Calculated properties

Ca3AgSn3 (Imm2), (110) surface by r2SCAN meta-GGA => work function 3.6 eV
BaCo2N2 (I4/mcm), (001) surface by r2SCAN meta-GGA => work function 1.5 eV
Pd5HgZn2(100) (I4/mmm) by r2SCAN+rVV10 => work function 4.8 eV
Ho3Pd3Ga8(112) (Immm) by r2SCAN meta-GGA => work function 3.9 eV
KAu3Cd2(311) (Cmcm) by r2SCAN meta-GGA => work function 3.8 eV
Ge3Te4(0001) (R-3m) by r2SCAN meta-GGA => work function 4.9 eV
ordered Sr0.75Ca0.25Ge2(01-12) (R32) by r2SCAN meta-GGA => work function 4.2 eV
FeCo3(331) (Fm-3m) by r2SCAN meta-GGA => work function 4.5 eV
LuNi4As2 (P42/mnm), (211) surface, no spin by r2SCAN meta-GGA => work function 4.4 eV
Ac4N3(0001) (R-3m) by r2SCAN meta-GGA => work function 3.5 eV
Zr3AuS(130) (Cmcm) by r2SCAN meta-GGA => work function 3.8 eV
Sn5SbTe4(0001) (R-3m) by r2SCAN+rVV10 => work function 4.4 eV